{"compound": "V5CoSi2", "space_group": "P-4m2", "method": "r2SCAN", "average volume per atom [A^3/atom]": 12}
{"compound": "NbW3S3Se5", "space_group": "P3m1", "system": "external pressure of 3 GPa", "method": "r2SCAN+D3(BJ)", "average volume per atom [A^3/atom]": 19}
{"compound": "Pd8Sn3Pb", "space_group": "Pm", "method": "PBEsol", "average volume per atom [A^3/atom]": 17}
{"compound": "SrGaTaS5", "space_group": "C2/c", "method": "mBEEF", "average volume per atom [A^3/atom]": 24}